Computed values

| Formula | Symmetry | System | Theory | Remark | Volume [Å³ per atom] |
|---|---|---|---|---|---|
| orthorhombic Co$_5$Ni$_3$Pt$_2$ | No. 38 | - | SevenNet-l3i5 (machine-learned potential) | - | 12.0 |
| cubic Fe$_5$Al$_3$ | No. 229 | +1% isotropic strain within the (001) plane | PBEsol | - | 11.3 |
| monoclinic ordered Ga$_{0.8}$Al$_{0.2}$Sb | No. 8 | - | PBEsol | doubtful: it relaxed to a cell whose proportions differ from the given one's by over 8% | 28.7 |
| L11 PtCu | No. 166 | +0.8% isotropic strain within the (10$\bar{1}$0) plane | EAM (force field) | - | 12.9 |